Calculated properties

[harmonic transition-state theory on rev-vdW-DF2] C6H6* + O* → cyclo[CCHCHCHCHCH]* + OH* on the Rh(100) surface (remark: this method missed its lab check on barriers): log₁₀(k1/s⁻¹), forward step, per site with θ = 1 for each adsorbed reactant, T = 200 °C = -0.5, log₁₀(k1/s⁻¹), forward step, per site with θ = 1 for each adsorbed reactant, T = 300 °C = 1.7, log₁₀(k1/s⁻¹), forward step, per site with θ = 1 for each adsorbed reactant, T = 400 °C = 3.2, log₁₀(k_−1/s⁻¹), reverse step, per site with θ = 1 for each reacting adsorbate, T = 300 °C = 9.6
[harmonic transition-state theory on RPBE//rev-vdW-DF2] surface reaction SiH3SiH(a) → SiH3(a) + SiH(a) on ZrSi2(021) terminated by Si (cell with c < a < b) (remark: a bond is so stretched that an adsorbate may be little more than its pieces; the barrier may be far too high, as the path may not begin at the reactant's lowest pose; the path may not begin at the reactant's pose): log10 of the forward rate constant in s⁻¹ at 200 °C = 8.4, log10 of the forward rate constant in s⁻¹ at 300 °C = 9.3, log10 of the forward rate constant in s⁻¹ at 400 °C = 9.8
[harmonic transition-state theory on rev-vdW-DF2] CHCHCHCHCCH2C + O → CHCCHCHCCH2C + OH reaction with all species adsorbed on Ir(100) (remark: this method missed its lab check on barriers): log₁₀(k1/s⁻¹), forward step, per site with θ = 1 for each adsorbed reactant, T = 200 °C = -1.2, log₁₀(k1/s⁻¹), forward step, per site with θ = 1 for each adsorbed reactant, T = 300 °C = 1.4, log₁₀(k1/s⁻¹), forward step, per site with θ = 1 for each adsorbed reactant, T = 400 °C = 3.2, log₁₀(k_−1/s⁻¹), reverse step, per site with θ = 1 for each reacting adsorbate, T = 300 °C = -3.9
[harmonic transition-state theory on optB88-vdW//rev-vdW-DF2] CH2CH(ads) → CH2(ads) + CH(ads) on η2-phase CuAl(001), Al/Cu-terminated, Miller indices referred to axes b < c < a (remark: the same calculation in rev-vdW-DF2 missed its lab check on barriers): log10 of the forward rate constant in s⁻¹ at 200 °C = -5.6, log10 of the forward rate constant in s⁻¹ at 300 °C = -2.3, log10 of the forward rate constant in s⁻¹ at 400 °C = 0.0, log₁₀(k_−1/s⁻¹), reverse step, per site with θ = 1 for each reacting adsorbate, T = 300 °C = -2.9
[harmonic transition-state theory on r2SCAN+rVV10//rev-vdW-DF2] Al(N,N'-diisopropylacetamidinate)(CH3)2* → Al(CH3)2* + N,N'-diisopropylacetamidinate* on Al-terminated Ni2Al3(10-11), iPr-amd: N,N'-diisopropylacetamidinate (remark: the same calculation in rev-vdW-DF2 missed its lab check on barriers; the saddle has no imaginary mode on a rigid slab; the barrier may be far too high, as the path may not begin at the reactant's lowest pose; the saddle is mainly another motion than the bond's breaking): log10 of the forward rate constant in s⁻¹ at 200 °C = 7.1, log10 of the forward rate constant in s⁻¹ at 300 °C = 8.3, log10 of the forward rate constant in s⁻¹ at 400 °C = 9.1, log₁₀(k_−1/s⁻¹), reverse step, per site with θ = 1 for each reacting adsorbate, T = 300 °C = 3.0, log10 of the reactive sticking coefficient at 300 °C = 0.0
[harmonic transition-state theory on optB88-vdW//rev-vdW-DF2] bond-breaking step MoOCl3* → MoOCl2* + chlorine adatom on molybdenum (110) with a preadsorbed CO density of 10.7 nm⁻², in-plane cell area 1.12 nm² (remark: the same calculation in rev-vdW-DF2 missed its lab check on clean surfaces' barriers; an adsorbed state may be short-lived; it may split as it lands; the saddle has no imaginary mode on a rigid slab; may be too fast, as any rise to the separated fragments isn't counted): log10 of the forward rate constant in s⁻¹ at 200 °C = 13.0, log10 of the forward rate constant in s⁻¹ at 300 °C = 13.1, log10 of the forward rate constant in s⁻¹ at 400 °C = 13.1
[harmonic transition-state theory on rev-vdW-DF2] conversion of Ru(acac)2(CO)2* to co-adsorbed Ru(acac)(CO)2* and acac* on Ru(0001) covered beforehand with 23.9 B per nm², 1.59 nm² cell, acac: acetylacetonate (remark: this method missed its lab check on clean surfaces' barriers; the surface itself rearranges; the search may have missed a lower arrangement of the layer; only an estimate, as no saddle converged; may be too fast, as any rise to the separated fragments isn't counted): log10 of the forward rate constant in s⁻¹ at 200 °C = -6.7, log10 of the forward rate constant in s⁻¹ at 300 °C = -3.4, log10 of the forward rate constant in s⁻¹ at 400 °C = -1.0, log10 of the reactive sticking coefficient at 300 °C = -7.9
[harmonic transition-state theory on r2SCAN+rVV10//rev-vdW-DF2] H elimination from adsorbed SiHCl3 to adsorbed SiCl3 on Si-terminated CoSi2(111) carrying 3.4 EtCp/nm², in-plane cell area 1.49 nm² (remark: the same calculation in rev-vdW-DF2 missed its lab check on clean surfaces' barriers; the layer has a lower arrangement that the search missed; the barrier may be too high, as the path starts above the reactants' lowest state; the layer rearranges into a higher form than its reference, and a lower one may exist; the barrier may be too low, as DFT didn't follow the whole path; may be too fast, as any rise to the separated fragments isn't counted): log10 of the forward rate constant in s⁻¹ at 200 °C = -11.3, log10 of the forward rate constant in s⁻¹ at 300 °C = -7.2, log10 of the forward rate constant in s⁻¹ at 400 °C = -4.3, log10 of the reactive sticking probability at 300 °C, assuming no blocking by the layer = -19.7
[harmonic transition-state theory on RPBE//rev-vdW-DF2] adsorbed Si3H8 reacting with adsorbed F to give adsorbed SiH3SiH2SiH2 plus adsorbed HF on the Si-terminated (110) surface of Mo3Si precovered with 14.8 F per nm², in-plane cell area 1.35 nm² (remark: the surface itself rearranges; the layer rearranges into a lower form than its reference; it may split as it lands; the layer has a lower arrangement that the search missed; the barrier may be too high, as the path starts above the reactants' lowest state; the layer rearranges into a higher form than its reference, and a lower one may exist; may include a further rebuilding of the surface): log₁₀(k1/s⁻¹), forward step, per site with θ = 1 for each adsorbed reactant, T = 200 °C = -28.3, log₁₀(k1/s⁻¹), forward step, per site with θ = 1 for each adsorbed reactant, T = 300 °C = -21.6, log₁₀(k1/s⁻¹), forward step, per site with θ = 1 for each adsorbed reactant, T = 400 °C = -16.9
[harmonic transition-state theory on r2SCAN+rVV10//rev-vdW-DF2] reaction Al(EtCp)* → Al* + (EtCp)* on Al-terminated NiAl(100) (remark: the same calculation in rev-vdW-DF2 missed its lab check on barriers; an adsorbate's ring lies on the surface, and has nearly left its metal; the barrier may be far too high, as the path may not begin at the reactant's lowest pose): log10 of the forward rate constant in s⁻¹ at 200 °C = 8.8, log10 of the forward rate constant in s⁻¹ at 300 °C = 9.8, log10 of the forward rate constant in s⁻¹ at 400 °C = 10.5
[harmonic transition-state theory on RPBE//rev-vdW-DF2] the reaction SiF2CH3* → CH3* + SiF2* on Si-terminated HfSi(210) (axes b < c < a): log10 of the forward rate constant in s⁻¹ at 200 °C = 2.1, log10 of the forward rate constant in s⁻¹ at 300 °C = 4.0, log10 of the forward rate constant in s⁻¹ at 400 °C = 5.4, log₁₀(k_−1/s⁻¹), reverse step, per site with θ = 1 for each reacting adsorbate, T = 300 °C = 12.3
[harmonic transition-state theory on RPBE//rev-vdW-DF2] dissociation of adsorbed CH2NC into adsorbed CH2 and CN on Si/Ti-terminated C54-TiSi2(131) (axis setting a < b < c): log10 of the forward rate constant in s⁻¹ at 200 °C = 0.5, log10 of the forward rate constant in s⁻¹ at 300 °C = 2.6, log10 of the forward rate constant in s⁻¹ at 400 °C = 4.1, log₁₀(k_−1/s⁻¹), reverse step, per site with θ = 1 for each reacting adsorbate, T = 300 °C = -2.2
[harmonic transition-state theory on RPBE//rev-vdW-DF2] the reaction SiH3N(CH3)2* → N(CH3)2* + SiH3* on Si-terminated IrSi(011) (axes b < a < c) precovered with 5.1 F per nm², 1.57 nm² cell (remark: it may split as it lands; the surface itself rearranges; only an estimate, as no saddle converged; may be too fast, as any rise to the separated fragments isn't counted): log10 of the forward rate constant in s⁻¹ at 200 °C = -2.1, log10 of the forward rate constant in s⁻¹ at 300 °C = 0.4, log10 of the forward rate constant in s⁻¹ at 400 °C = 2.1
[harmonic transition-state theory on rev-vdW-DF2] the reaction Ta(N(CH3)2)5* → Ta(N(CH3)2)4* + N(CH3)2* on N-terminated ε-TaN(10-11) (remark: this method missed its lab check on barriers): log10 of the forward rate constant in s⁻¹ at 200 °C = 10.8, log10 of the forward rate constant in s⁻¹ at 300 °C = 11.3, log10 of the forward rate constant in s⁻¹ at 400 °C = 11.6, log₁₀(k_−1/s⁻¹), reverse step, per site with θ = 1 for each reacting adsorbate, T = 300 °C = -11.1
[harmonic transition-state theory on optB88-vdW//rev-vdW-DF2] CH3NN(ads) → CH2NN(ads) + H(ads) on the Pt(111) surface (remark: the same calculation in rev-vdW-DF2 missed its lab check on barriers): log10 of the forward rate constant in s⁻¹ at 200 °C = 1.4, log10 of the forward rate constant in s⁻¹ at 300 °C = 3.3, log10 of the forward rate constant in s⁻¹ at 400 °C = 4.6, log₁₀(k_−1/s⁻¹), reverse step, per site with θ = 1 for each reacting adsorbate, T = 300 °C = 4.2
[harmonic transition-state theory on rev-vdW-DF2] reaction Hf(HN(CH3)2)(N(CH3)2)2(NH2)* → Hf(N(CH3)2)2(NH2)* + HN(CH3)2* on Hf/N-terminated HfN(100) (remark: this method missed its lab check on barriers; the barrier may be far too high, as the top wasn't joined to the reactant; no saddle, as the path falls straight to the products): log10 of the forward rate constant in s⁻¹ at 200 °C = 6.8, log10 of the forward rate constant in s⁻¹ at 300 °C = 8.2, log10 of the forward rate constant in s⁻¹ at 400 °C = 9.1, log₁₀(k_−1/s⁻¹), reverse step, per site with θ = 1 for each reacting adsorbate, T = 300 °C = 7.4